Computed values

formula; symmetry; case; theory; remark; result
NbMoSe4; P-3m1; +0.75% uniaxial strain parallel to [11-20]; TM; -; density of states within about 0.4 eV of the Fermi energy 0.395 states/eV per atom
CoPt6Fe5; Cmmm; -; DFT (PBEsol); -; "density of states within about 0.4 eV of the Fermi energy 0.829 states/eV per atom; spin polarization near the Fermi level -37.89 %; largest atomic spin magnetic moment 2.923 μB"
SbAl6P7; R3m; -; r2SCAN meta-GGA; -; density of states within about 0.4 eV of the Fermi energy 0.206 states/eV per atom
FeCu3C6N6; P-31m; -; r2SCAN meta-GGA; -; "density of states within about 0.4 eV of the Fermi energy 0.357 states/eV per atom; spin polarization near the Fermi level -67.22 %; largest atomic spin magnetic moment 0.422 μB"
Mn4Pd4Pt5; I4/m; -; vdW-DF-cx+SOC; -; "density of states within about 0.4 eV of the Fermi energy 0.900 states/eV per atom; largest atomic spin magnetic moment 3.638 μB; maximum absolute m_orb over all atomic sites 0.037 μB"
Sc6CuTeSe; P-6; -; rMS-RPBEl; -; density of states within about 0.4 eV of the Fermi energy 1.029 states/eV per atom
NiSi2P3; Cm; -; AM05; -; density of states within about 0.4 eV of the Fermi energy 0.315 states/eV per atom
C10H6Br2AuI4N2; P-1; -; r2SCAN meta-GGA; doubtful: the average over energy may be far from the value at the Fermi level itself, and can even change the other way; density of states within about 0.4 eV of the Fermi energy 0.112 states/eV per atom
NbSn3Se7Te; P3m1; -; r2SCAN+D3(BJ); -; density of states within about 0.4 eV of the Fermi energy 0.509 states/eV per atom
YNi4B; P6/mmm; under an applied pressure of 5 GPa; DFT (PBEsol); -; density of states within about 0.4 eV of the Fermi energy 0.560 states/eV per atom
V2MoIr9; P4/mmm; -; DFT (PBEsol); -; "density of states within about 0.4 eV of the Fermi energy 0.729 states/eV per atom; Voigt–Reuss–Hill shear modulus 236.9 GPa; Hill Young's modulus E_H 582.5 GPa; second-order elastic constant C11 602.9 GPa; second-order elastic constant C12 237.9 GPa; second-order elastic constant C13 235.7 GPa"
Ti2TaMoC3; P-1; biaxial ε_∥ = +1%, (010) plane; r2SCAN+D3(BJ)+SOC; -; density of states within about 0.4 eV of the Fermi energy 0.419 states/eV per atom